Crystal & Symmetry & Functional & Formation energy from the elements [eV/atom] \\
\hline
MgScZr & P4/nmm & r2SCAN-L & -0.04 \\
cubic intermetallic TaMo$_3$ & Fm$\bar{3}$m & WC & -0.12 \\
tetragonal LaCdAsO & P4/nmm & HSE06 hybrid DFT & -1.93 \\
trigonal Ta$_2$CuCS$_2$ & P3m1 & TPSS & -0.72 \\